DFT results

dissociation of adsorbed B2 into 2 adsorbed B atoms on Co/Si-terminated CoSi(100) / rev-vdW-DF2 (remark: the saddle has no imaginary mode on a rigid slab; a lower path, on which other bonds change too, may exist; the barrier may be far too high, as the path may not begin at the reactant's lowest pose) / B–B separation in the transition state of the bond undergoing scission 2.52 Å / q_Bader(ads) at the TS -1.28 e / ΔZPE‡ (forward) -0.06 eV
dissociation of adsorbed B2 into 2 adsorbed B atoms on Ni/Si-terminated NiSi(111) / rev-vdW-DF2 (remark: the saddle has no imaginary mode on a rigid slab; the barrier may be too low, as DFT didn't follow the whole path) / B–B separation in the transition state of the bond undergoing scission 2.50 Å / q_Bader(ads) at the TS -2.09 e / ΔZPE‡ (forward) -0.02 eV
isomerization of adsorbed cyclo[BBB] to adsorbed open-chain BBB on the (10-15) surface of ruthenium / rev-vdW-DF2 / B–B separation in the transition state of the bond undergoing scission 2.19 Å / ν‡ (magnitude of the imaginary frequency, fixed slab) 200 1/cm / q_Bader(ads) at the TS -0.21 e / ΔZPE‡ (forward) -0.04 eV
BBB* dissociation to B2* + B* on the CoAl(110) surface exposing both Al and Co / rev-vdW-DF2 (remark: the saddle has no imaginary mode on a rigid slab) / B–B separation in the transition state of the bond undergoing scission 2.88 Å / q_Bader(ads) at the TS -1.77 e / ΔZPE‡ (forward) -0.03 eV
breakup of surface-bound B2 into 2 adsorbed B on TaSi2(10-12) terminated by Si / rev-vdW-DF2 (remark: the surface itself rearranges; a lower path, on which other bonds change too, may exist) / B–B separation in the transition state of the bond undergoing scission 2.44 Å / ν‡ (magnitude of the imaginary frequency, fixed slab) 27 1/cm / q_Bader(ads) at the TS -2.32 e / ΔZPE‡ (forward) -0.04 eV